DFT results

Compound, Symmetry, Theory, Remark, Energy of mixing from TiTaCr and HfTaCr in the Imma structure [meV/atom]
intermetallic HfTiTa2Cr2, "C2/m, No. 12", MS-PBEl, doubtful: it includes the strain energy of another functional's geometry, 10.68